Computed values

According to r2SCAN, monoclinic CrWTa$_{5}$C$_{5}$ [Cm] has a crystal density of 13.64 g/cm^3, a ΔE vs. competing phases of 118 meV atom⁻¹, a cohesive energy per atom of 7.90 eV/atom and a Fermi-level density of states of 0.37 per eV per atom.